Simulation summary

Q: What does vdW-DF-cx give for an ultrathin sheet of WTe2 (tungsten ditelluride) (space group P-6m2) (2 layers) (remark: doubtful)?
A: The conduction-band effective mass is 0.34 m_0.

Q: What does BEEF-vdW give for ScCuOS (space group R-3m)?
A: The conduction-band effective mass is 1.41 m_0.

Task: estimate the TM result for GaInSe3 (space group Cmc21).
Answer: conduction-band effective mass 0.15 m_0

Q: What does HSE06 give for RbGeVCl6 (space group P312) (remark: doubtful)?
A: The conduction-band effective mass is 4.02 m_0.

Q: What does r²SCAN give for MgCd2ZnO4 (space group C2/m)?
A: The conduction-band effective mass is 0.21 m_0.

Task: estimate the v2-sregTM result for CdHg2S3 (space group Cmc2_1) (remark: doubtful: the gap is so narrow that the bands may be inverted).
Answer: conduction-band effective mass 0.04 m_0

Task: estimate the LDA (VWN) result for Ca2CdI6 (space group C2/m).
Answer: conduction-band effective mass 0.37 m_0

Q: What does HSE12s give for MgAg2GeO4 (space group I-4)?
A: The conduction-band effective mass is 0.35 m_0.

Q: What does LDA give for InBN2 (space group I-42d)?
A: The conduction-band effective mass is 0.35 m_0.

Task: estimate the rev-vdW-DF2 result for Hg2TeO4 (space group P2/c).
Answer: conduction-band effective mass 0.20 m_0

Q: What does r²SCAN+D3(BJ)-ATM+SOC give for Ga4AlAsSb4 (space group Cm)?
A: The conduction-band effective mass is 0.03 m_0.

Q: What does HSE06+D3 give for beta-arsenic telluride?
A: The conduction-band effective mass is 0.06 m_0.
Measurements on As2Te3 (C2/m) find an electron mass of 0.36 m_e (300 K).